DFT results

At the r²SCAN + Boltzmann transport level, NaCl-type YS (remark: this method missed its lab check; the mean free path is too short for Boltzmann transport to be reliable) shows an electron mean free path at 295 K, as ρλ over the phonon-limited resistivity of 4.23 nm and a current-weighted electron mean free path at 295 K of 4.30 nm. According to r²SCAN + transition-state theory, interstitial H in amorphous In-Zn-O with an In/Zn atomic ratio of 1/3 (153-atom sample no. 7) (remark: a learned potential made the glass; the activation energy is too high, to judge by measurements) has a log10 of the defect's diffusivity in cm²/s (charge +1, at 100 °C) of -17.7, a log10 of the defect's diffusivity in cm²/s (charge +1, at 200 °C) of -14.1, a log10 of the defect's diffusivity in cm²/s (charge +1, at 300 °C) of -11.7 and a log10 of the defect's diffusivity in cm²/s (charge +1, at 400 °C) of -10.1. At the ωB97M-V//r²SCAN+rVV10 level, the reaction OH* + PhSH → SPh* + H2O (PhSH = benzenethiol) on amorphous HfO2 with 6.7 OH per nm² (1.19 nm² cell) (remark: not checked against measurements; one patch of a glass that a learned potential made) shows a reaction energy (from the separated reactants to the adsorbed products) of -0.99 eV, a reaction energy (from the separated reactants to the separated products) of 0.77 eV, a reaction energy (from the separated reactants to the separated products, with the surface annealed) of 0.55 eV and a desorption energy of the gaseous product of 1.76 eV. At the HSE06 ΔSCF on r²SCAN+rVV10 geometries level, a P atom (bonded to 3 H, and to Si of the surface) of intact adsorbed PH3 on pristine (0001) facet of β-phase Si3N4 (coverage 0.67 per nm²) (remark: its lab check passed, but had no case like this; the surface is metastable, as it has a lower form; at best metastable, as a reacted form is lower) shows a core-level P 2p3/2 binding energy (from the vacuum level of the adsorbate-free surface, calibrated to one measured line) of 137.64 eV. According to LAK on r²SCAN geometries, an In atom (bonded to 6 O; 2.56 Å from the defect) at interstitial H (charge +1; as a hydroxyl; nearest metals Ga at 2.3 Å, In at 2.6 Å, In at 2.8 Å, In at 3.0 Å and In at 3.0 Å) in a-In-Ga-O (cation ratio In:Ga = 3:1) (remark: such values missed their lab check, which had only other elements; a learned potential made the glass) has a quadrupole coupling C_Q of ¹¹⁵In of -184 MHz. According to r²SCAN+rVV10, the reaction SiH2Cl2(g) → SiH2Cl* + Cl* (dissociative adsorption) at the two atoms of one dimer (bare Si and bare Si) on otherwise H-covered Si(001)-2×1, with one As atom in the nearest like top site that isn't bonded to the site (no H on As, 2.36 nm² cell) has a length of the new Si-Si bond in the product of 2.34 Å and a length of the new Cl-Si bond in the product of 2.08 Å. At the r²SCAN+rVV10 level, zinc blende AlN with Mg on 33.3% of the cation sites and V on 16.7% of the cation sites (stress-free, one quasi-random Al24Mg16V8N48 cell) (remark: the same calculation in HSE06 missed its lab check) shows a calculated band gap (counting any defect levels) of 0.16 eV. According to r²SCAN on HSE06 geometries, Si on N's site in wurtzite AlN [P63mc] (charge +2, spin 3/2, about C3v symmetry, nucleus: Al with 4 N at 1.86 to 2.11 Å, 1 Si at 2.42 Å and 3 Al at 2.61 Å, 2.42 Å from the atom with the most spin) has a quadrupole coupling eQVzz/h of ²⁷Al of 11.4 MHz and a net spin on the atom (in its Voronoi cell) of 0.067 electrons. According to DFT-r2SCAN, a Zn atom (bonded to 4 O; 3.90 Å from the defect) at an O vacancy holding one H (charge +1; as H on metal; the missing O was bonded to 4 Zn; nearest metals Zn at 1.9 Å, Zn at 2.1 Å, Zn at 2.4 Å, Zn at 2.8 Å and Zn at 2.9 Å) in a-InGaZnO (In:Ga:Zn = 1:1:4) (remark: such values missed their lab check; a learned potential made the glass) has a quadrupole coupling C_Q of ⁶⁷Zn of 10.9 MHz and a field-gradient asymmetry η of 0.59. According to RPBE, N at the Σ7 (0001) twist grain boundary in hcp Ru (one solute atom per 1.33 nm²) (remark: only its sign in r2SCAN was checked against measurements) has a Rice-Wang change in the work of separation per solute atom (negative if embrittling) (solute at its most stable site on either fracture surface) of -1.64 eV. At the HSE06 (relaxed in HSE06) level, N on O's site in amorphous In-Ga oxide (In:Ga = 1:1) (at an O site originally bonded to Ga at 1.83 Å, In at 2.11 Å, In at 2.16 Å) (remark: a learned potential made the glass; not checked against measurements, and a related check on crystals missed; the RPA puts such levels lower in energy; one site in one model) shows a transition level below conduction band (+1/-1) of 0.82 eV. According to LAK on r²SCAN geometries, an O atom (neighbours Zn at 1.91 Å (which has 3 O), Zn at 1.93 Å (4 O), Zn at 1.98 Å (4 O), Zn at 2.02 Å (4 O); 3.24 Å from the defect) at an O vacancy (charge +1; the missing O was bonded to 4 Zn; nearest metals Zn at 1.8 Å, Zn at 2.0 Å, Zn at 2.1 Å, Ga at 2.9 Å and Zn at 3.0 Å) in a-Ga-Zn-O (cation ratio Ga:Zn = 1:2) (remark: not checked against measurements; a learned potential made the glass; this form is never the stable one in HSE06) has an isotropic ¹⁷O hyperfine coupling of -22.6 MHz, a principal ¹⁷O hyperfine value (smallest in size) of -14.7 MHz, a principal ¹⁷O hyperfine value (middle in size) of -14.9 MHz and a principal ¹⁷O hyperfine value (largest in size) of -38.3 MHz. According to DFT (LDA), a periodic (110) heterostructure of rutile-structured TiO2 and SnO2 (1 and 3 cation planes in turn, stress-free) (remark: not checked against measurements) has an energy relative to 0.25 rutile TiO2 + 0.75 rutile SnO2 of 70.6 meV per formula unit. According to r²SCAN with semicore states, a Zn atom (bonded to 4 O at 1.90 to 2.06 Å) in amorphous InGaZnO4 of low density (5.24 g/cm³) (defect-free, quenched sample 2) (remark: such values missed their lab check; a learned potential made the glass) has a quadrupole coupling C_Q of ⁶⁷Zn of -20.9 MHz. At the DFT-PBEsol level, interstitial N diffusion in ordered Hf0.5Zr0.5O2 [Pc] (an ordered alloy, path: the lowest for long-range travel along one line, charge -3) (remark: a rival form or path lies close; not checked against measurements) shows a lowest principal value of the saddle's elastic dipole less the ground state's orientation average (positive if it expands the crystal) of -8.5 eV, a middle principal value of the saddle's elastic dipole less the ground state's orientation average (positive if it expands the crystal) of -6.4 eV and a highest principal value of the saddle's elastic dipole less the ground state's orientation average (positive if it expands the crystal) of 5.1 eV. At the r²SCAN with semicore states level, an O atom (bonded to 1 In and 3 Zn at 1.94 to 2.17 Å) (the lower in coupling of 2 such) in a-In-Zn-O (cation ratio In:Zn = 1:5) (defect-free, quenched sample 1) (remark: such values missed their lab check; a learned potential made the glass) shows a quadrupole coupling C_Q of ¹⁷O of -2.90 MHz. At the r²SCAN-D4//ωB97X-D3(BJ) level, the reaction SiH3F(g) → SiH2F(g) + H(g) (remark: not checked against measurements) shows a bond dissociation energy at 0 K of 3.79 eV. According to r²SCAN+rVV10, the reaction Ge2H6(g) → GeH3* + GeH3* (dissociative adsorption; GeH3 goes to the Ge adatom and GeH3 to the Ge rest atom) at an adatom and the nearest rest atom (bare Ge and bare Ge) on clean Ge(111)-(2×2) adatom reconstruction (1.66 nm² cell) (remark: this method missed its lab check on barriers) has an activation barrier (from the adsorbed state) of 0.79 eV, a transition-state energy (relative to the separated reactants) of 0.41 eV, a reverse barrier of 1.75 eV and an overall barrier (largest rise from any state to a later one) of 0.79 eV. At the RPBE//r²SCAN+rVV10 level, the etch step *AlF3 + HCl(g) → *AlF3-Cl + H (on 1 O) (HCl splitting its H-Cl bond) on fluorinated α-Al2O3(0001), with 15.3 bridging F per nm² (1.37 nm² cell) (remark: not checked against measurements; a lower path may exist; a surface atom is also pulled from its site) shows an activation barrier (from the adsorbed state) of 5.00 eV, a transition-state energy (relative to the separated reactants) of 5.06 eV and an overall barrier (largest rise from any state to a later one) of 5.06 eV. At the ωB97M-V//r²SCAN+rVV10 level, the reaction O-InMe2* + O3 → O-InMe(CH2-OOOH)* (oxidant's insertion; following O-H* + InMe3 → O-InMe2* + CH4; the grafted In is bonded to one O and one OH of the surface) on OH-terminated α-cristobalite SiO2(101), 4.9 single SiOH/nm² (1.63 nm² cell) (remark: not checked against measurements) shows a reaction energy (from the separated reactants to the product) of -2.12 eV and a reaction energy (from the separated reactants to the product, at the best site found) of -2.51 eV. At the RPBE level, TaN (tantalum nitride) [P-6m2] (WC-type structure, in shear on (11-22) along [11-2-3], other stresses relaxed) shows a true shear stress (at 1.4% shear strain) of 3.74 GPa, a true shear stress (at 3.5% shear strain) of 9.28 GPa, a true shear stress (at 7% shear strain) of 18.2 GPa, a true shear stress (at 10.5% shear strain) of 26.5 GPa, a true shear stress (at 14% shear strain) of 33.9 GPa and a true shear stress (at 17.5% shear strain) of 39.8 GPa. According to transition-state theory on r²SCAN+rVV10, the reaction H2 → H* + H* on non-crystalline RuO2 skin on Ru(0001) carrying 3.8 OH groups per nm² (native oxide of ruthenium, modelled) (1.57 nm² cell, gas at 10 Pa) (remark: this method missed its lab check on barriers; one patch of a glass that a learned potential made; with estimated vibrations) has a log10 of the prefactor of the reaction from the adsorbed state in s⁻¹ (250 °C) of 12.2 and a log10 of the rate constant of the reaction from the adsorbed state in s⁻¹ (250 °C) of 12.7. According to DFT-r2SCAN, an H atom (neighbours In at 1.99 Å (which has 5 O), In at 2.08 Å (4 O); nearest O at 2.54 and 2.71 Å) at an O vacancy holding one H (charge +1; as H on metal; the missing O was bonded to 3 In; nearest metals In at 2.1 Å, In at 2.2 Å, In at 2.4 Å, In at 3.1 Å and In at 3.2 Å) in a-InGaZnO (In:Ga:Zn = 4:2:3) (remark: such values missed their lab check, which had only other elements; a learned potential made the glass) has a quadrupole coupling C_Q of ²H of 0.023 MHz and a field-gradient asymmetry η of 0.88. According to r²SCAN+rVV10, MoF6 adsorbed on fluorinated rutile TiO2(110) with 5.2 terminal and 5.2 bridging F per nm² (coverage 0.87 per nm², intact) (remark: not checked against measurements; depends on the slab's thickness; the surface is metastable, as it has a lower form) has an adsorption energy (negative if bound) of -0.34 eV. According to r²SCAN ΔSCF on r²SCAN+rVV10 geometries, an F atom (bonded to 3 Mo of the surface; one of 2 alike) of reacted F2 (split into 2 × F (on Mo)) on Mo(110) with one threefold-site O atom per two top-layer Mo atoms (2×1 periodicity) (coverage 0.89 per nm²) (remark: its lab check passed, but had no case like this; other products may be lower) has a core-level F 1s binding energy (from the Fermi level, calibrated to one measured line) of 684.38 eV. At the harmonic transition-state theory on optB88-vdW//rev-vdW-DF2 level, loss of one O atom from adsorbed HCHO to the surface, forming CH2* and O*, on Al-terminated Al3Ta(110) (remark: the same calculation in rev-vdW-DF2 missed its lab check on barriers) shows a log10 of the forward rate constant in s⁻¹ (200 °C) of 11.3, a log10 of the forward rate constant in s⁻¹ (300 °C) of 11.6, a log10 of the forward rate constant in s⁻¹ (400 °C) of 11.9, a log10 of the backward rate constant in s⁻¹ (300 °C, per site at unit coverages) of -2.7 and a log10 of the reaction probability per collision from the gas (300 °C) of 0.0. According to scalar-relativistic LDA, an isolated pair of neutral As and Tl atoms (lowest electronic state found, head-on collision, by centre-of-mass energy) (remark: not checked against measurements) has a distance of closest approach (at 300 eV) of 0.935 Å, a distance of closest approach (at 1000 eV) of 0.694 Å and a distance of closest approach (at 3000 eV) of 0.509 Å. According to DFT-r2SCAN, Ru_i in amorphous Ta2O5 (charge -1, mean over cells' lowest sites) (remark: this method missed its lab check; a learned potential made the glass; charge or spin leaves the guest in some cells) has a distance from Ru to its nearest atom of 2.06 Å. At the transition-state theory on r²SCAN+rVV10 level, the reaction Zn(CH3)2(g) → ZnCH3* + CH3* (dissociative adsorption; ZnCH3 goes to the As atom and CH3 to the Ga atom) at two bonded surface atoms (bare Ga and bare As) on bare GaAs(110) surface (1.35 nm² cell) (remark: this method missed its lab check on barriers; a barrierless path may exist; a lower path may exist) shows a log10 of the rate of crossing the barrier in s⁻¹ (from the gas at 1 Torr, per free site, 700 °C) of 4.3. According to r²SCAN + a Boltzmann size-effect model, intermetallic MgAg2In [Fm-3m] ((001) top surface, current along [110], single crystal with fully diffuse surfaces) (remark: not checked against measurements; its bulk resistivity comes from a calculation that missed its lab check; the lattice has imaginary phonons at 295 K in one or more functionals) has a thin-film resistivity at 295 K (5 nm thick) of 18.0 μΩ cm, a thin-film resistivity at 295 K (10 nm thick) of 12.8 μΩ cm and a thin-film resistivity at 295 K (20 nm thick) of 9.67 μΩ cm. At the rev-vdW-DF2 level, the reaction AlCpCl* → Al(Cp)* + Cl* on Al-terminated Al3Ti(110) (remark: this method missed its lab check) shows an activation barrier from the adsorbed reactant of 0.30 eV. At the r²SCAN ΔSCF on r²SCAN+rVV10 geometries level, a surface Si atom (bonded to H and 3 Si; 0.9 Å below the adsorbate-free surface's top heavy atom) beside reacted NF3 (split into F2N (on Si) and F (on Si)) on Si(111) with a full monolayer of H, one bound to each top Si atom (coverage 0.87 per nm²) (remark: other products may be lower) shows a core-level Si 2p3/2 binding energy (from the vacuum level of the adsorbate-free surface, calibrated to one measured line) of 104.14 eV, a core-level Si 2p3/2 binding-energy shift (relative to the substrate's own line) of 0.15 eV, an initial-state part of the Si 2p3/2 shift (relative to the substrate's own line) of -0.03 eV and a final-state (screening) part of the Si 2p3/2 shift (relative to the substrate's own line) of 0.18 eV.